First-principles data

r2SCAN+rVV10 run on Al(111)/Rb2S(111) (remark: this method failed a lab check: work of separation) finished: work of separation = 0.420 J/m²